According to scalar-relativistic MP2, the isolated neutral Zr–Ta diatomic system (lowest state found, impact parameter b = 0, vs. E_cm) (remark: not checked against measurements; lacks spin-orbit coupling, which matters here) has a r_min at 100 eV of 1.153 Å.
At the PBE0-D3(BJ)//ωB97X-D3(BJ) level, the electron-induced heterolytic cleavage TiClI → TiI⁺ + Cl⁻ in the gas phase (remark: not checked against measurements) shows a minimum energy thermochemically required for the reaction at 0 K of 8.27 eV.
At the DFT-r2SCAN level, the inversion domain boundary of the type IDB* on (11-20) in BN in P63mc shows an expansion normal to the fault plane of 0.026 Å.
At the DFT-HSE06 level, B≡Si3 in place of •C≡Si3 near the {0001} 4H-SiC–SiO2 interface (d = 0.9 Å into 4H-SiC, interface 2: SiO2/C-face 4H-SiC(000-1)) (remark: one site in one model) shows a total spin moment in charge state +1 of 1 μB, a shortest interatomic distance from the B atom to a bonded neighbour, Si, charge state +1 of 1.922 Å, an IAO charge of the B atom, charge state +1 of -0.44 e and a Hirshfeld spin population of the most spin-polarized atom, B, charge state +1 of 0.18 μB.